We ran DFT (r2SCAN) on N on O's site near the interface of amorphous HfO2 on amorphous InGaZn4O7 (0.5 Å into the amorphous InGaZn4O7 from interface 1) (remark: one site in one model; a metastable level in HSE06; the glass itself may hold the carrier; its depth differs with its charge; the same calculation in HSE06 missed its lab check) and found that its (+2/+1) charge transition level above the a-InGaZn4O7 VBM is 0.66 eV.
When W on Zn's site near the interface of amorphous Al2O3 on amorphous InGaZn4O7 (0.0 Å into the amorphous Al2O3 from interface 1) is calculated with DFT (r2SCAN) (remark: one site in one model; the same calculation in HSE06 missed its lab check), the (+4/+3) charge transition level above the a-InGaZn4O7 VBM is 1.04 eV.